Simulation summary

compound & system & method & calculated largest energy gap near the Fermi level [eV] & calculated gap between the highest occupied and lowest unoccupied levels [eV] \\
\hline
wurtzite-stannite Cu2ZnSnS4 & cadmium substituting for zinc, 1 of 4 replaced & PBEsol & 0.596 & 0.025 \\